Relaxed structures from a DFT study of interstitial Cu at the coherent twin boundary on (111) in BP (F-43m); a rotation twin

They can include metastable forms, forms that only their symmetry keeps from distorting, and reference structures, such as a clean host or a free molecule. Many lattices were held, and may come from another functional. Learned potentials proposed many of the starting structures, and made any amorphous part.

A periodic cell with the fault and a point defect at one site (168 B, 1 Cu and 168 P atoms, charge +1), relaxed in r2SCAN:
337
Lattice="9.6139 -5.5506 0 0 11.1011 0 0 0 36.678" pbc="T T T"
P 4.807 -2.776 1.925
P 8.011 -2.776 1.925
P 0 0 1.925
P 3.205 0 1.925
P 6.409 0 1.925
P 1.602 2.775 1.925
P 4.807 2.775 1.925
P 8.012 2.775 1.925
P 0 5.55 1.925
P 3.205 5.55 1.925
P 6.409 5.55 1.925
P 1.602 8.325 1.925
B 6.409 -3.701 2.579
B 1.602 -0.925 2.578
B 4.807 -0.925 2.578
B 8.012 -0.925 2.578
B 0 1.85 2.578
B 3.205 1.85 2.579
B 6.409 1.85 2.578
B 1.603 4.625 2.578
B 4.807 4.625 2.578
B 8.012 4.625 2.578
B 0 7.401 2.579
B 3.205 7.4 2.578
P 6.409 -3.701 4.539
P 1.603 -0.926 4.539
P 4.807 -0.925 4.538
P 8.012 -0.925 4.538
P 3.205 1.85 4.539
P 6.409 1.85 4.538
P 0 1.85 4.539
P 1.603 4.625 4.538
P 4.807 4.625 4.538
P 8.011 4.625 4.539
P 0 7.4 4.539
P 3.205 7.4 4.538
B 8.012 -4.626 5.192
B 3.206 -1.851 5.191
B 6.409 -1.85 5.191
B 1.602 0.925 5.192
B 4.808 0.925 5.191
B 8.011 0.924 5.191
B 0 3.701 5.191
B 3.205 3.7 5.191
B 6.409 3.7 5.191
B 1.603 6.475 5.191
B 4.807 6.475 5.191
B 0 9.251 5.192
P 3.207 -1.852 7.149
P 0 3.702 7.149
P 6.407 3.699 7.149
P 8.011 -4.625 7.152
P 6.409 -1.849 7.15
P 1.603 0.925 7.152
P 4.808 0.924 7.15
P 8.011 0.924 7.15
P 3.205 3.701 7.151
P 1.603 6.475 7.15
P 4.806 6.475 7.15
P 0 9.249 7.152
B 4.809 -2.777 7.806
B 8.012 -2.773 7.804
B 0 0 7.806
B 3.207 -0.002 7.804
B 6.41 0 7.809
B 1.602 2.778 7.804
B 4.805 2.774 7.806
B 8.009 2.773 7.804
B 6.407 5.549 7.804
B 0.001 5.552 7.806
B 3.205 5.55 7.809
B 1.605 8.324 7.804
P 4.812 -2.778 9.79
P 8.011 -2.767 9.786
P 0 0 9.792
P 3.213 -0.004 9.786
P 6.41 0 9.795
P 1.604 2.783 9.786
P 4.803 2.773 9.791
P 8.005 2.77 9.786
P 6.402 5.547 9.786
P 0 5.555 9.791
P 3.205 5.551 9.795
P 1.61 8.321 9.786
B 8.006 -4.622 10.428
B 3.211 -1.854 10.45
B 1.609 0.928 10.428
B 0 3.707 10.45
B 6.404 3.697 10.45
B 0 9.243 10.428
B 6.409 -1.849 10.458
B 4.809 0.925 10.458
B 8.012 0.924 10.458
B 3.206 3.701 10.458
B 1.603 6.474 10.458
B 4.806 6.476 10.458
P 7.951 -4.59 12.37
P 3.24 -1.87 12.407
P 6.409 -1.843 12.419
P 4.814 0.922 12.42
P 8.006 0.921 12.42
P 1.665 0.96 12.37
P 0.001 3.741 12.407
P 3.206 3.708 12.42
P 6.375 3.68 12.407
P 1.609 6.472 12.42
P 4.801 6.473 12.42
P 0.001 9.18 12.37
B 1.674 -0.967 13.05
B 0 1.932 13.05
B 6.384 -3.686 13.086
B 4.815 -0.923 13.083
B 8.006 -0.92 13.083
B 6.408 1.843 13.083
B 3.231 1.865 13.086
B 1.609 4.63 13.083
B 4.8 4.628 13.083
B 7.941 4.584 13.05
B 0 7.371 13.086
B 3.206 7.393 13.083
Cu 0.001 0 13.749
P 6.406 -3.698 15.049
P 4.818 -0.927 15.049
P 8.009 -0.915 15.049
P 6.403 1.842 15.049
P 3.209 1.852 15.05
P 1.607 4.636 15.049
P 4.797 4.624 15.049
P 0.001 7.396 15.049
P 3.212 7.393 15.048
P 1.667 -0.962 15.101
P 0 1.923 15.101
P 7.949 4.589 15.101
B 4.806 -2.775 15.709
B 7.99 -2.756 15.72
B 3.233 0.01 15.72
B 6.41 0 15.709
B 8.006 2.746 15.72
B 1.625 2.794 15.72
B 4.809 2.776 15.709
B 0.001 5.549 15.709
B 3.205 5.55 15.709
B 6.382 5.56 15.72
B 1.608 8.297 15.72
B 0.001 0 15.798
P 4.808 -2.775 17.674
P 8.007 -2.77 17.683
P 0.001 0 17.719
P 3.212 0.002 17.683
P 6.41 0 17.674
P 1.608 2.78 17.683
P 4.807 2.775 17.674
P 8.01 2.768 17.683
P 0.001 5.551 17.674
P 3.205 5.55 17.674
P 6.403 5.553 17.683
P 1.605 8.318 17.683
B 8.004 -4.621 18.336
B 3.207 -1.851 18.328
B 6.406 -1.848 18.332
B 1.61 0.929 18.337
B 4.812 0.927 18.332
B 8.012 0.92 18.332
B 0.001 3.702 18.328
B 3.209 3.703 18.332
B 6.408 3.699 18.328
B 1.603 6.471 18.332
B 4.803 6.478 18.332
B 0.001 9.242 18.336
P 8.009 -4.624 20.298
P 3.206 -1.851 20.292
P 6.408 -1.849 20.294
P 1.606 0.927 20.298
P 4.809 0.926 20.294
P 8.012 0.923 20.294
P 0.001 3.701 20.292
P 3.207 3.701 20.294
P 6.409 3.7 20.292
P 1.603 6.474 20.294
P 4.806 6.477 20.294
P 0.001 9.247 20.298
B 6.407 -3.699 20.946
B 1.604 -0.926 20.944
B 4.807 -0.924 20.944
B 8.011 -0.926 20.944
B 0 1.851 20.944
B 3.208 1.852 20.946
B 6.411 1.85 20.944
B 1.603 4.624 20.944
B 4.808 4.626 20.944
B 8.011 4.625 20.944
B 0 7.397 20.946
B 3.204 7.401 20.944
P 6.409 -3.7 22.907
P 1.603 -0.925 22.906
P 4.807 -0.925 22.906
P 8.012 -0.926 22.906
P 0 1.851 22.906
P 3.206 1.851 22.907
P 6.41 1.851 22.906
P 1.603 4.625 22.906
P 4.808 4.626 22.906
P 8.012 4.626 22.906
P 0.001 7.4 22.907
P 3.205 7.401 22.906
B 4.807 -2.775 23.557
B 8.012 -2.775 23.557
B 0 0 23.556
B 3.205 0 23.557
B 6.41 0 23.556
B 1.603 2.775 23.557
B 4.808 2.776 23.557
B 8.012 2.775 23.557
B 0 5.55 23.557
B 3.205 5.55 23.556
B 6.409 5.551 23.557
B 1.602 8.326 23.557
P 4.807 -2.775 25.517
P 8.012 -2.775 25.517
P 0 0 25.516
P 3.205 0 25.517
P 6.41 0 25.516
P 1.603 2.775 25.517
P 4.808 2.776 25.517
P 8.012 2.775 25.517
P 0 5.55 25.517
P 3.205 5.551 25.516
P 6.41 5.551 25.517
P 1.603 8.326 25.517
B 8.012 -4.625 26.169
B 6.409 -1.85 26.169
B 3.205 -1.85 26.169
B 1.602 0.925 26.169
B 4.807 0.925 26.169
B 8.012 0.925 26.169
B 0 3.7 26.169
B 3.205 3.7 26.169
B 6.41 3.701 26.169
B 1.602 6.476 26.169
B 4.807 6.476 26.169
B 0 9.251 26.169
P 8.012 -4.625 28.153
P 6.409 -1.85 28.153
P 3.204 -1.85 28.153
P 1.602 0.925 28.153
P 4.807 0.925 28.153
P 8.012 0.925 28.153
P 0 3.7 28.153
P 3.205 3.701 28.153
P 6.409 3.701 28.153
P 1.602 6.476 28.153
P 4.807 6.476 28.153
P 0 9.251 28.153
B 4.807 -2.775 28.809
B 8.012 -2.775 28.809
B 0 0 28.809
B 3.205 0 28.809
B 6.409 0 28.809
B 1.602 2.775 28.809
B 4.807 2.776 28.809
B 8.012 2.775 28.809
B 0 5.551 28.809
B 3.205 5.551 28.809
B 6.409 5.551 28.809
B 1.602 8.326 28.809
P 4.807 -2.775 30.767
P 8.011 -2.775 30.767
P 0 0 30.767
P 3.204 0 30.767
P 6.409 0 30.767
P 1.602 2.775 30.767
P 4.807 2.775 30.767
P 8.011 2.775 30.767
P 0 5.551 30.767
P 3.204 5.551 30.767
P 6.409 5.551 30.767
P 1.602 8.326 30.767
B 6.409 -3.7 31.418
B 1.602 -0.925 31.418
B 4.807 -0.925 31.418
B 8.011 -0.925 31.418
B 0 1.85 31.418
B 3.205 1.85 31.418
B 6.409 1.85 31.418
B 1.602 4.626 31.418
B 4.807 4.626 31.418
B 8.012 4.626 31.418
B 0 7.401 31.418
B 3.204 7.401 31.418
P 6.409 -3.701 33.378
P 1.602 -0.925 33.378
P 4.807 -0.925 33.378
P 8.011 -0.925 33.378
P 0 1.85 33.378
P 3.204 1.85 33.378
P 6.409 1.85 33.378
P 1.602 4.625 33.378
P 4.807 4.625 33.378
P 8.011 4.625 33.378
P 0 7.401 33.378
P 3.204 7.401 33.378
B 8.011 -4.626 34.03
B 3.204 -1.85 34.03
B 6.409 -1.85 34.03
B 1.602 0.925 34.03
B 4.807 0.925 34.03
B 8.011 0.925 34.03
B 0 3.7 34.03
B 3.205 3.7 34.03
B 6.409 3.7 34.03
B 1.602 6.476 34.03
B 4.807 6.476 34.03
B 0 9.251 34.03
P 8.011 -4.626 35.99
P 3.204 -1.85 35.991
P 6.409 -1.85 35.991
P 1.602 0.925 35.99
P 4.807 0.925 35.99
P 8.011 0.925 35.991
P 0 3.7 35.991
P 3.204 3.7 35.99
P 6.409 3.7 35.991
P 1.602 6.475 35.991
P 4.807 6.476 35.991
P 0 9.251 35.99
B 4.807 -2.775 36.643
B 8.011 -2.776 36.643
B 0 0 36.643
B 3.204 0 36.643
B 6.409 0 36.643
B 1.602 2.775 36.643
B 4.807 2.775 36.643
B 8.012 2.775 36.643
B 0 5.55 36.643
B 3.205 5.55 36.643
B 6.409 5.551 36.643
B 1.602 8.326 36.643

A periodic cell with the fault and a point defect at one site (168 B, 1 Cu and 168 P atoms, charge +1), relaxed in r2SCAN:
337
Lattice="9.6139 -5.5506 0 0 11.1011 0 0 0 36.678" pbc="T T T"
P 4.806 -2.775 1.94
P 8.011 -2.775 1.94
P -0.001 0 1.94
P 3.204 0 1.94
P 6.409 0 1.941
P 1.602 2.775 1.94
P 4.806 2.775 1.94
P 8.011 2.775 1.94
P -0.001 5.551 1.94
P 3.204 5.551 1.941
P 6.408 5.551 1.941
P 1.602 8.326 1.94
B 6.409 -3.7 2.592
B 1.602 -0.925 2.592
B 4.806 -0.925 2.592
B 8.011 -0.925 2.592
B -0.001 1.85 2.592
B 3.204 1.85 2.592
B 6.408 1.85 2.592
B 1.602 4.626 2.592
B 4.806 4.626 2.592
B 8.011 4.626 2.592
B -0.001 7.401 2.592
B 3.204 7.401 2.592
P 6.408 -3.7 4.553
P 1.602 -0.925 4.553
P 4.806 -0.925 4.553
P 8.011 -0.925 4.553
P -0.001 1.85 4.552
P 3.204 1.85 4.553
P 6.409 1.85 4.553
P 1.601 4.626 4.553
P 4.806 4.626 4.553
P 8.011 4.626 4.553
P -0.001 7.401 4.553
P 3.204 7.401 4.553
B 8.011 -4.625 5.205
B 3.204 -1.85 5.205
B 6.409 -1.85 5.205
B 1.602 0.925 5.205
B 4.806 0.926 5.205
B 8.011 0.925 5.205
B -0.001 3.7 5.204
B 3.204 3.701 5.205
B 6.409 3.701 5.204
B 1.602 6.476 5.205
B 4.806 6.476 5.205
B -0.001 9.251 5.205
P 8.011 -4.625 7.164
P 3.204 -1.85 7.164
P 6.409 -1.85 7.164
P 1.602 0.925 7.164
P 4.807 0.926 7.164
P 8.011 0.925 7.164
P 0 3.701 7.164
P 3.204 3.701 7.164
P 6.409 3.701 7.164
P 1.602 6.476 7.164
P 4.807 6.476 7.164
P 0 9.251 7.164
B 4.807 -2.775 7.818
B 8.012 -2.775 7.818
B 0 0.001 7.817
B 3.205 0.001 7.818
B 6.409 0 7.818
B 1.602 2.776 7.818
B 4.807 2.776 7.818
B 8.012 2.776 7.818
B 0 5.551 7.818
B 3.204 5.551 7.818
B 6.409 5.551 7.818
B 1.602 8.326 7.818
P 4.807 -2.775 9.801
P 8.012 -2.775 9.802
P 0 0 9.801
P 3.205 0.001 9.801
P 6.409 0.001 9.802
P 1.602 2.776 9.801
P 4.807 2.776 9.802
P 8.012 2.776 9.801
P 0 5.551 9.802
P 3.205 5.551 9.801
P 6.409 5.551 9.802
P 1.602 8.326 9.802
B 8.012 -4.625 10.459
B 3.205 -1.85 10.459
B 6.409 -1.85 10.459
B 1.602 0.926 10.459
B 4.807 0.926 10.459
B 8.012 0.926 10.459
B 0 3.701 10.459
B 3.205 3.701 10.459
B 6.409 3.701 10.459
B 1.602 6.476 10.459
B 4.807 6.476 10.459
B 0 9.251 10.459
P 8.012 -4.625 12.417
P 6.41 -1.85 12.417
P 3.205 -1.85 12.417
P 1.603 0.925 12.416
P 4.807 0.925 12.417
P 8.012 0.925 12.417
P 0.001 3.701 12.417
P 3.205 3.701 12.417
P 6.409 3.701 12.417
P 1.603 6.476 12.417
P 4.808 6.476 12.417
P 0 9.251 12.417
B 6.41 -3.7 13.069
B 1.603 -0.925 13.069
B 4.808 -0.925 13.069
B 8.012 -0.925 13.069
B 0.001 1.85 13.069
B 3.205 1.85 13.069
B 6.41 1.85 13.069
B 1.603 4.626 13.07
B 4.807 4.626 13.069
B 8.012 4.626 13.07
B 0 7.401 13.069
B 3.205 7.401 13.069
P 6.41 -3.701 15.029
P 1.603 -0.924 15.03
P 4.808 -0.925 15.03
P 8.013 -0.925 15.029
P 6.409 1.85 15.029
P 0.001 1.851 15.03
P 3.205 1.85 15.029
P 1.603 4.627 15.03
P 4.807 4.626 15.029
P 8.012 4.625 15.03
P 0 7.402 15.029
P 3.205 7.402 15.029
B 4.808 -2.776 15.683
B 8.013 -2.775 15.683
B 0.001 0 15.683
B 3.205 0 15.683
B 6.411 0 15.683
B 1.603 2.776 15.683
B 4.807 2.775 15.683
B 8.011 2.775 15.683
B 0 5.552 15.683
B 3.205 5.552 15.683
B 6.409 5.55 15.683
B 1.603 8.326 15.682
P 4.809 -2.776 17.643
P 8.012 -2.775 17.642
P 3.206 -0.001 17.644
P 6.412 -0.001 17.643
P 1.602 2.777 17.644
P 4.807 2.775 17.642
P 8.01 2.774 17.643
P 6.408 5.55 17.643
P 0 5.553 17.643
P 3.205 5.553 17.643
P 9.613 5.55 17.644
P 1.603 8.326 17.642
B 3.207 -1.852 18.295
B 6.411 -1.851 18.298
B 1.603 0.925 18.297
B 4.81 0.924 18.295
B 8.012 0.925 18.3
B 0 3.704 18.295
B 3.205 3.704 18.295
B 6.408 3.699 18.297
B 9.612 3.699 18.295
B 1.603 6.478 18.297
B 4.807 6.476 18.3
B 8.009 6.474 18.295
P 3.211 -1.855 20.254
P 6.413 -1.852 20.258
P 1.603 0.925 20.258
P 4.814 0.922 20.254
P 8.012 0.925 20.262
P -0.001 3.708 20.254
P 3.206 3.708 20.254
P 6.406 3.698 20.258
P 9.607 3.696 20.254
P 1.603 6.48 20.258
P 4.807 6.476 20.262
P 8.005 6.472 20.254
B 6.408 -3.7 20.92
B 9.608 -3.697 20.891
B 4.813 -0.929 20.911
B 8.011 -0.924 20.92
B 3.21 1.853 20.891
B 6.41 1.85 20.92
B 1.602 4.632 20.912
B 4.808 4.626 20.92
B 8.006 4.622 20.912
B 0 7.399 20.92
B 3.205 7.399 20.92
B 1.602 10.169 20.891
P 9.551 -3.664 22.837
P 3.267 1.886 22.837
P 1.602 10.103 22.836
P 4.843 -0.946 22.871
P 8.011 -0.918 22.885
P 6.416 1.847 22.885
P 9.608 1.846 22.885
P 4.808 4.633 22.885
P 7.976 4.605 22.872
P 1.603 4.666 22.872
P 3.211 7.396 22.885
P 6.403 7.398 22.885
B 3.278 -0.043 23.518
B 6.417 0.003 23.547
B 9.608 0.005 23.547
B 8.01 2.767 23.547
B 1.602 2.86 23.519
B 9.54 5.508 23.518
B 3.211 5.555 23.547
B 6.402 5.553 23.547
B 4.808 8.318 23.547
B 7.985 -2.76 23.552
B 4.833 2.79 23.552
B 1.602 8.295 23.552
Cu 1.603 0.924 24.197
P 8.008 -2.773 25.514
P 6.42 -0.002 25.512
P 9.611 0.01 25.512
P 4.81 2.777 25.514
P 8.004 2.767 25.512
P 6.399 5.548 25.512
P 3.208 5.561 25.512
P 1.603 8.322 25.514
P 4.814 8.318 25.512
P 3.267 -0.036 25.564
P 1.602 2.847 25.564
P 9.551 5.514 25.563
B 6.408 -1.85 26.174
B 9.593 -1.831 26.185
B 4.834 0.933 26.185
B 8.012 0.925 26.173
B 3.226 3.719 26.186
B 6.41 3.701 26.174
B 9.608 3.672 26.185
B 1.602 6.474 26.174
B 4.807 6.475 26.173
B 7.984 6.484 26.185
B 3.211 9.223 26.185
B 1.602 0.925 26.259
P 6.407 -1.85 28.161
P 9.608 -1.846 28.17
P 1.602 0.925 28.205
P 4.814 0.928 28.17
P 8.012 0.925 28.161
P 3.211 3.705 28.17
P 6.411 3.701 28.161
P 1.602 6.474 28.161
P 4.807 6.475 28.161
P 8.004 6.478 28.169
P -0.001 9.243 28.17
P 3.205 9.243 28.169
B 4.809 -2.777 28.822
B 8.008 -2.773 28.823
B 3.211 -0.004 28.826
B 6.412 -0.001 28.822
B 1.602 2.783 28.826
B 4.811 2.777 28.824
B 8.009 2.773 28.822
B 6.406 5.55 28.822
B 9.607 5.547 28.826
B -0.001 5.553 28.822
B 3.205 5.553 28.822
B 1.602 8.321 28.824
P 4.808 -2.777 30.782
P 8.01 -2.775 30.782
P 3.207 -0.002 30.785
P 6.411 -0.001 30.782
P 1.602 2.778 30.785
P 4.808 2.776 30.782
P 8.01 2.774 30.782
P 6.407 5.55 30.782
P 9.61 5.548 30.785
P -0.001 5.552 30.782
P 3.205 5.552 30.782
P 1.602 8.324 30.782
B 6.409 -3.701 31.433
B 9.612 -3.7 31.431
B 4.809 -0.927 31.433
B 8.012 -0.925 31.433
B 6.409 1.849 31.433
B 3.205 1.851 31.431
B 1.602 4.628 31.433
B 4.806 4.626 31.433
B 8.008 4.624 31.433
B -0.001 7.401 31.433
B 3.205 7.401 31.433
B 1.602 10.175 31.431
P 4.807 -0.926 33.394
P 8.011 -0.925 33.394
P -0.001 1.85 33.393
P 3.204 1.85 33.393
P 6.409 1.849 33.394
P 9.613 1.85 33.394
P 1.602 4.626 33.394
P 4.806 4.625 33.394
P 8.01 4.624 33.394
P 3.204 7.4 33.394
P 6.409 7.4 33.394
P 1.602 10.175 33.394
B 8.011 -4.626 34.045
B 3.204 -1.851 34.044
B 6.409 -1.851 34.045
B 1.602 0.925 34.044
B 4.806 0.925 34.045
B 8.011 0.925 34.045
B 0 3.7 34.044
B 3.204 3.7 34.045
B 6.408 3.7 34.045
B 1.602 6.476 34.045
B 4.806 6.475 34.045
B -0.001 9.251 34.045
P 8.011 -4.626 36.006
P 3.204 -1.85 36.006
P 6.409 -1.851 36.006
P 1.602 0.925 36.005
P 4.806 0.925 36.006
P 8.011 0.925 36.006
P -0.001 3.7 36.006
P 3.204 3.7 36.006
P 6.408 3.7 36.006
P 1.602 6.476 36.006
P 4.806 6.475 36.006
P -0.001 9.251 36.006
B 4.806 -2.775 36.657
B 8.011 -2.775 36.657
B 0 0 36.657
B 3.204 0 36.657
B 6.409 0 36.657
B 1.602 2.775 36.657
B 4.806 2.775 36.657
B 8.011 2.775 36.657
B -0.001 5.55 36.657
B 3.204 5.551 36.657
B 6.409 5.55 36.657
B 1.602 8.326 36.657

A periodic cell with the fault and a point defect at one site (168 B, 1 Cu and 168 P atoms, charge +1), relaxed in r2SCAN:
337
Lattice="9.6139 -5.5506 0 0 11.1011 0 0 0 36.678" pbc="T T T"
P 8.01 -2.774 1.921
P 0.001 0 1.921
P 3.205 -0.001 1.922
P 6.409 0 1.921
P 9.612 0.001 1.921
P 1.602 2.776 1.922
P 4.808 2.776 1.922
P 8.014 2.776 1.921
P 3.205 5.55 1.921
P 6.411 5.552 1.921
P 1.603 8.323 1.921
P 4.807 8.323 1.921
B 6.41 -3.7 2.578
B 9.611 -3.699 2.573
B 4.808 -0.928 2.573
B 8.011 -0.924 2.576
B 3.205 1.85 2.577
B 6.413 1.852 2.573
B 1.6 4.627 2.574
B 4.81 4.627 2.574
B 8.013 4.626 2.576
B 0.001 7.401 2.578
B 3.205 7.399 2.576
B 1.603 10.173 2.573
P 6.41 -3.7 4.54
P 9.606 -3.697 4.532
P 4.809 -0.933 4.532
P 8.008 -0.923 4.537
P 3.205 1.85 4.539
P 6.418 1.853 4.532
P 1.596 4.631 4.532
P 4.814 4.631 4.532
P 8.016 4.628 4.537
P 0.001 7.401 4.54
P 3.205 7.396 4.537
P 1.601 10.167 4.532
B 8.011 -4.625 5.198
B 6.411 -1.851 5.198
B 9.609 -1.847 5.19
B 1.596 0.921 5.169
B 4.815 0.921 5.169
B 8.014 0.925 5.198
B 3.205 3.709 5.169
B 6.415 3.704 5.19
B 1.602 6.477 5.198
B 4.809 6.477 5.198
B 0 9.25 5.198
B 3.205 9.245 5.19
P 9.579 -1.829 7.15
P 1.536 0.887 7.113
P 4.875 0.887 7.113
P 6.446 3.721 7.15
P 3.205 3.778 7.114
P 3.205 9.21 7.15
P 8.006 -4.622 7.162
P 6.41 -1.857 7.162
P 8.019 0.929 7.162
P 1.596 6.48 7.162
P 4.814 6.48 7.162
P 0 9.244 7.162
B 8.005 -2.777 7.826
B 3.205 -0.083 7.791
B 6.437 -0.015 7.831
B 9.612 0.007 7.826
B 1.532 2.817 7.792
B 4.879 2.817 7.792
B 8.02 2.774 7.826
B 9.588 5.535 7.831
B 3.205 5.582 7.831
B 6.412 5.558 7.826
B 1.598 8.321 7.826
B 4.813 8.321 7.826
Cu 3.205 1.848 8.442
P 8.002 -2.773 9.815
P 6.415 -0.002 9.819
P 9.608 0.009 9.815
P 8.023 2.777 9.815
P 9.609 5.548 9.819
P 3.205 5.558 9.819
P 6.416 5.559 9.815
P 1.599 8.317 9.814
P 4.812 8.317 9.814
P 3.205 -0.051 9.862
P 1.558 2.802 9.861
P 4.852 2.802 9.862
B 8.013 -4.62 10.479
B 6.405 -1.851 10.479
B 9.575 -1.827 10.495
B 1.587 0.916 10.497
B 4.824 0.916 10.497
B 8.011 0.931 10.479
B 3.205 3.72 10.498
B 6.449 3.724 10.495
B 1.599 6.473 10.479
B 4.812 6.473 10.479
B 3.205 9.206 10.495
B 0.006 9.25 10.479
P 8.012 -4.623 12.441
P 6.408 -1.85 12.441
P 8.012 0.928 12.441
P 1.601 6.476 12.441
P 4.809 6.476 12.441
P 0.002 9.251 12.441
P 9.606 -1.844 12.451
P 1.598 0.924 12.454
P 4.812 0.924 12.454
P 3.205 3.707 12.454
P 6.418 3.707 12.451
P 3.205 9.242 12.451
B 6.41 -3.699 13.093
B 9.61 -3.697 13.097
B 4.807 -0.928 13.097
B 8.006 -0.921 13.098
B 3.205 1.852 13.094
B 6.414 1.853 13.097
B 1.599 4.629 13.097
B 4.811 4.629 13.097
B 8.018 4.63 13.098
B 0 7.402 13.093
B 3.205 7.395 13.098
B 1.602 10.173 13.097
P 6.409 -3.699 15.056
P 9.612 -3.698 15.059
P 1.602 -0.925 15.059
P 4.807 -0.925 15.059
P 8.009 -0.922 15.059
P 3.205 1.852 15.057
P 6.411 1.853 15.059
P 1.601 4.628 15.059
P 4.808 4.628 15.059
P 8.014 4.629 15.059
P 0 7.402 15.056
P 3.205 7.399 15.059
B 4.807 -2.775 15.709
B 8.01 -2.773 15.709
B 0.001 0.002 15.71
B 3.204 0.001 15.708
B 6.408 0.002 15.71
B 9.612 0.002 15.709
B 1.602 2.777 15.708
B 4.807 2.777 15.708
B 8.013 2.778 15.709
B 3.204 5.551 15.71
B 6.41 5.553 15.709
B 1.602 8.326 15.709
P 4.807 -2.774 17.67
P 8.011 -2.773 17.67
P 0 0.002 17.671
P 3.204 0.002 17.67
P 6.408 0.002 17.671
P 1.602 2.777 17.67
P 4.807 2.777 17.67
P 8.012 2.777 17.67
P -0.001 5.553 17.67
P 3.204 5.552 17.671
P 6.409 5.553 17.67
P 1.602 8.327 17.67
B 8.011 -4.624 18.322
B 3.204 -1.849 18.321
B 6.408 -1.849 18.321
B 1.602 0.927 18.322
B 4.806 0.927 18.322
B 8.011 0.927 18.322
B -0.001 3.702 18.321
B 3.204 3.701 18.322
B 6.409 3.702 18.321
B 1.602 6.477 18.322
B 4.807 6.477 18.322
B 0 9.252 18.321
P 8.011 -4.624 20.283
P 3.204 -1.849 20.283
P 6.409 -1.849 20.283
P 1.602 0.926 20.283
P 4.806 0.926 20.283
P 8.011 0.926 20.283
P -0.001 3.701 20.283
P 3.204 3.701 20.283
P 6.409 3.701 20.283
P 1.602 6.477 20.283
P 4.807 6.476 20.283
P 0 9.252 20.283
B 6.409 -3.7 20.934
B 1.602 -0.924 20.934
B 4.806 -0.924 20.934
B 8.011 -0.924 20.934
B 0 1.851 20.934
B 3.204 1.851 20.934
B 6.409 1.851 20.934
B 1.602 4.626 20.934
B 4.806 4.626 20.934
B 8.011 4.626 20.934
B -0.001 7.402 20.934
B 3.204 7.402 20.934
P 6.409 -3.7 22.895
P 1.602 -0.925 22.895
P 4.807 -0.925 22.895
P 8.011 -0.925 22.895
P 0 1.85 22.895
P 3.204 1.85 22.895
P 6.409 1.85 22.895
P 1.602 4.625 22.895
P 4.807 4.625 22.895
P 8.011 4.625 22.895
P 0 7.401 22.895
P 3.204 7.401 22.895
B 4.807 -2.775 23.547
B 8.011 -2.775 23.547
B 0 0 23.547
B 3.204 0 23.547
B 6.409 0 23.547
B 1.602 2.775 23.547
B 4.807 2.775 23.547
B 8.011 2.775 23.547
B 0 5.55 23.547
B 3.204 5.55 23.547
B 6.409 5.55 23.547
B 1.602 8.326 23.547
P 4.807 -2.776 25.507
P 8.012 -2.776 25.507
P 0 -0.001 25.506
P 3.205 -0.001 25.507
P 6.409 -0.001 25.507
P 1.602 2.774 25.507
P 4.807 2.774 25.507
P 8.012 2.774 25.507
P 0 5.55 25.507
P 3.205 5.55 25.507
P 6.409 5.55 25.507
P 1.602 8.325 25.507
B 8.012 -4.627 26.16
B 3.205 -1.851 26.16
B 6.409 -1.851 26.16
B 1.602 0.924 26.16
B 4.807 0.924 26.16
B 8.011 0.924 26.16
B 0 3.699 26.16
B 3.205 3.699 26.16
B 6.409 3.699 26.16
B 1.602 6.475 26.16
B 4.807 6.475 26.16
B 0 9.25 26.16
P 6.409 -1.852 28.144
P 1.602 0.923 28.144
P 4.807 0.924 28.144
P 8.012 0.924 28.144
P 0 3.699 28.144
P 3.205 3.699 28.144
P 6.409 3.699 28.144
P 1.603 6.474 28.144
P 4.807 6.474 28.144
P 8.012 6.474 28.144
P 0 9.249 28.144
P 3.205 9.249 28.144
B 8.012 -2.777 28.802
B 3.205 -0.001 28.802
B 6.41 -0.001 28.802
B 1.603 2.774 28.802
B 4.807 2.774 28.802
B 8.012 2.774 28.802
B 0 5.549 28.802
B 3.205 5.549 28.802
B 6.409 5.549 28.802
B 1.603 8.324 28.802
B 4.807 8.325 28.802
B 0 11.1 28.802
P 4.807 -2.776 30.759
P 8.012 -2.777 30.759
P 3.205 -0.001 30.759
P 6.41 -0.001 30.759
P 1.603 2.774 30.759
P 4.807 2.774 30.759
P 8.012 2.774 30.759
P 0 5.549 30.759
P 3.205 5.549 30.759
P 6.409 5.549 30.759
P 1.603 8.325 30.759
P 0 11.1 30.759
B 6.41 -3.701 31.412
B 1.603 -0.926 31.412
B 4.807 -0.926 31.412
B 8.012 -0.926 31.412
B 0 1.849 31.412
B 3.205 1.849 31.412
B 6.41 1.849 31.412
B 1.603 4.624 31.412
B 4.807 4.624 31.412
B 8.012 4.624 31.412
B 0 7.4 31.412
B 3.205 7.4 31.412
P 6.41 -3.701 33.372
P 1.603 -0.926 33.372
P 4.807 -0.926 33.372
P 8.012 -0.926 33.372
P 0 1.849 33.372
P 3.205 1.849 33.372
P 6.41 1.849 33.372
P 1.603 4.625 33.372
P 4.807 4.625 33.372
P 8.012 4.625 33.372
P 0 7.4 33.372
P 3.205 7.4 33.372
B 8.012 -4.626 34.025
B 3.205 -1.851 34.026
B 6.41 -1.851 34.025
B 1.603 0.925 34.026
B 4.807 0.925 34.026
B 8.012 0.925 34.025
B 0.001 3.7 34.026
B 3.205 3.699 34.026
B 6.41 3.7 34.026
B 1.603 6.475 34.025
B 4.807 6.475 34.025
B 0.001 9.25 34.025
P 8.012 -4.626 35.985
P 3.205 -1.851 35.986
P 6.409 -1.851 35.985
P 1.603 0.925 35.986
P 4.807 0.925 35.986
P 8.012 0.925 35.985
P 0 3.7 35.986
P 3.205 3.7 35.986
P 6.41 3.7 35.986
P 1.603 6.475 35.985
P 4.807 6.475 35.985
P 0.001 9.251 35.985
B 4.807 -2.776 36.639
B 8.011 -2.775 36.639
B 0.001 0 36.639
B 3.205 0 36.64
B 6.409 0 36.639
B 1.603 2.775 36.64
B 4.807 2.775 36.64
B 8.013 2.775 36.639
B 3.205 5.55 36.639
B 0 5.551 36.639
B 6.41 5.551 36.639
B 1.603 8.325 36.639
